{"compound": "indium gallium oxide (amorphous, 1 In per 2 Ga)", "system": "O atom (bonded to 3 Ga; 3.02 Å from the defect) at interstitial H (charge -1; as H on metal; nearest metals Ga at 1.7 Å, In at 1.9 Å, In at 2.4 Å, Ga at 2.9 Å and Ga at 3.4 Å)", "method": "HSE06 on r²SCAN geometries", "remark": "such values missed their lab check; a learned potential made the glass; usually not the lowest form at this charge", "electric quadrupole coupling constant C_Q of the O-17 nucleus [MHz]": 6.09}
{"compound": "non-crystalline In–Ga–Zn oxide with [In]:[Ga]:[Zn] = 1:4:1", "system": "O atom (bonded to 2 Ga; to 2 Ga and 1 Zn without the defect; 1.56 Å from the defect) at interstitial H (charge +1; as a hydroxyl; nearest metals Ga at 2.3 Å, Ga at 2.4 Å, Zn at 2.5 Å, Zn at 2.6 Å and Ga at 3.1 Å)", "method": "HSE06 on r²SCAN geometries", "remark": "such values missed their lab check; a learned potential made the glass", "electric quadrupole coupling constant C_Q of the O-17 nucleus [MHz]": -4.66}
{"compound": "indium zinc oxide (amorphous, 1 In per 3 Zn)", "system": "O atom (bonded to 1 In and 3 Zn; 2.88 Å from the defect) at an O vacancy (charge +2; the missing O was bonded to 1 In and 3 Zn; nearest metals Zn at 2.3 Å, In at 2.3 Å, Zn at 2.6 Å, Zn at 2.7 Å and Zn at 2.7 Å)", "method": "HSE06 on r²SCAN geometries", "remark": "such values missed their lab check; a learned potential made the glass", "electric quadrupole coupling constant C_Q of the O-17 nucleus [MHz]": 1.89}
{"compound": "indium gallium oxide (amorphous, 1 In per 5 Ga)", "system": "O atom (bonded to 3 Ga at 1.87 to 1.89 Å), defect-free quenched configuration #3", "method": "r²SCAN with semicore states", "remark": "such values missed their lab check; a learned potential made the glass", "electric quadrupole coupling constant C_Q of the O-17 nucleus [MHz]": 6.16}
{"compound": "indium zinc oxide (amorphous, 5 In per 1 Zn)", "system": "O atom (bonded to 4 In; 3.07 Å from the defect) at interstitial H (charge -1; as H on metal; nearest metals In at 1.9 Å, In at 2.0 Å, Zn at 2.7 Å, In at 3.2 Å and In at 3.4 Å)", "method": "HSE06 on r²SCAN geometries", "remark": "such values missed their lab check; a learned potential made the glass; usually not the lowest form at this charge; the sign means little, as η is near 1", "electric quadrupole coupling constant C_Q of the O-17 nucleus [MHz]": -2.04}
{"compound": "amorphous In-Ga-Zn oxide (In:Ga:Zn = 2:1:2)", "system": "O atom (bonded to 1 In and 3 Zn at 1.91 to 2.06 Å), defect-free, quenched sample 6", "method": "LAK on r²SCAN geometries", "remark": "such values missed their lab check; a learned potential made the glass", "electric quadrupole coupling constant C_Q of the O-17 nucleus [MHz]": 2.67}
{"compound": "amorphous Ga2O3", "system": "O atom (bonded to 3 Ga; 2.81 Å from the defect) at an O vacancy holding one H (charge +1; as H on metal; the missing O was bonded to 3 Ga; nearest metals Ga at 1.9 Å, Ga at 2.2 Å, Ga at 2.6 Å, Ga at 2.7 Å and Ga at 2.9 Å)", "method": "HSE06 on r²SCAN geometries", "remark": "such values missed their lab check; a learned potential made the glass", "electric quadrupole coupling constant C_Q of the O-17 nucleus [MHz]": 3.63}
{"compound": "non-crystalline In–Ga–Zn oxide with [In]:[Ga]:[Zn] = 3:2:1", "system": "O atom (bonded to 1 In, 1 Ga and 2 Zn at 1.91 to 2.22 Å), defect-free quenched configuration #4", "method": "r²SCAN with semicore states", "remark": "such values missed their lab check; a learned potential made the glass", "electric quadrupole coupling constant C_Q of the O-17 nucleus [MHz]": 3.83}
{"compound": "amorphous In-Ga oxide (In:Ga = 2:1)", "system": "O atom (bonded to 3 In and 1 Ga; 2.96 Å from the defect) at an O vacancy (charge 0; the missing O was bonded to 2 In and 1 Ga; nearest metals In at 1.7 Å, Ga at 1.9 Å, In at 2.4 Å, In at 3.4 Å and In at 3.4 Å)", "method": "HSE06 on r²SCAN geometries", "remark": "such values missed their lab check; a learned potential made the glass; it may ionize in a larger cell", "electric quadrupole coupling constant C_Q of the O-17 nucleus [MHz]": 2.40}
{"compound": "gallium zinc oxide (amorphous, 5 Ga per 1 Zn)", "system": "O atom (bonded to 1 Ga and 3 Zn; 2.92 Å from the defect) at an O vacancy holding one H (charge -1; as H on metal; the missing O was bonded to 2 Ga and 2 Zn; nearest metals Zn at 1.6 Å, Ga at 1.8 Å, Ga at 2.1 Å, Zn at 2.2 Å and Ga at 3.2 Å)", "method": "HSE06 on r²SCAN geometries", "remark": "such values missed their lab check; a learned potential made the glass; metals trap two of the electrons", "electric quadrupole coupling constant C_Q of the O-17 nucleus [MHz]": 4.11}
{"compound": "non-crystalline In–Ga–Zn oxide with [In]:[Ga]:[Zn] = 3:1:1", "system": "O atom (bonded to 2 In and 1 Ga at 1.79 to 2.08 Å), defect-free quenched configuration #8", "method": "r²SCAN with semicore states", "remark": "such values missed their lab check; a learned potential made the glass", "electric quadrupole coupling constant C_Q of the O-17 nucleus [MHz]": 4.93}
{"compound": "indium zinc oxide (amorphous, 1 In per 5 Zn)", "system": "O atom (bonded to 4 Zn; 3.49 Å from the defect) at interstitial H (charge -1; as a hydroxyl; nearest metals Zn at 2.4 Å, Zn at 2.6 Å, Zn at 2.7 Å, Zn at 2.9 Å and Zn at 3.0 Å)", "method": "DFT (r2SCAN)", "remark": "such values missed their lab check; a learned potential made the glass; it may ionize in a larger cell; metals trap two of the electrons, and in HSE06 such forms are almost never as stable as charge +1", "electric quadrupole coupling constant C_Q of the O-17 nucleus [MHz]": -1.23, "electric field gradient asymmetry parameter": 0.57}